First-principles data

| Crystal | Symmetry | System | Method | Pt nearest-neighbour distance at the dislocation core (q = -2) [Å] | Löwdin atomic charge of Pt at the dislocation core (defect charge state -2) [e] | Separation between the most favourable binding site and the centre of the dislocation core in charge state -2 [Å] | Percentage excess in Voronoi volume, in the pristine core, at its preferred site in charge state -2 [%] |
|---|---|---|---|---|---|---|---|
| Ge | Fd-3m | Pt on Ge's site at the 90° Shockley partial, Burgers vector 1/6⟨112⟩, line along ⟨110⟩, glide plane (111), core structure: glide set, with the double-period reconstruction, one defect per 16.1 Å of line | DFT (r2SCAN) | 2.36 | 0.38 | 1.0 | 2.6 |